Simulation summary

compound & functional & remark & E$_{ad}$, free-atom reference (negative for exothermic adsorption) [eV] \\
\hline
single Na adatom on θ-TaN(0001) carrying a complete NH layer on the next N sites & RPBE & the same calculation in r2SCAN+rVV10 missed its lab check on metal adatoms; an idealized termination & -0.959 \\